## C54 TiGe2 [Fddd], (001) surface, 8.8 Å film
PBE results
DOS within ~0.2 eV of EF: 0.956 states/eV per atom

## rhombohedral Bi [R-3m], (0001) surface, 15.5 Å film
revPBE results
remark: doubtful
DOS within ~0.2 eV of EF: 0.118 states/eV per atom

## hafnium, (10-10) thin film, about 11 Å thick, with Zr for the outermost Hf
r2SCAN+rVV10 results
DOS within ~0.2 eV of EF: 1.258 states/eV per atom

## RuCoGeSi [P21], (100) surface, 9.3 Å film
r2SCAN results
DOS within ~0.2 eV of EF: 0.474 states/eV per atom
spin polarisation near the Fermi level: -9.22 %
largest local spin magnetic moment μ_spin: 0.912 μ_B

## Nb2SC MAX phase(11-20) surface [P63/mmc], 8.2 Å film
PBE+rVV10L results
DOS within ~0.2 eV of EF: 0.541 states/eV per atom

## fluorite-type lanthanum dihydride [Fm-3m]
r2SCAN results
DOS within ~0.2 eV of EF: 0.294 states/eV per atom
Fermi velocity averaged over the Fermi surface: 5.472 10⁵ m/s

## L12 Fe3Pd(111) surface, 6.5 Å film
PBEsol results
DOS within ~0.2 eV of EF: 1.348 states/eV per atom
spin polarisation near the Fermi level: -73.85 %
largest local spin magnetic moment μ_spin: 2.890 μ_B

## MoGaSi(0001) surface [P3212], 11.0 Å film
RPBE results
DOS within ~0.2 eV of EF: 0.670 states/eV per atom